Calculated properties

With r2SCAN, we obtain for the 197Au Mössbauer resonance in Sr<sub>4</sub>AuIn (C2/c) a Mössbauer quadrupole splitting of gold of 1.57 mm/s, a principal EFG component V<sub>zz</sub> at the Au site of 14.6 ×10²¹ V/m² and an electric field gradient asymmetry η at the gold nucleus of 0.27.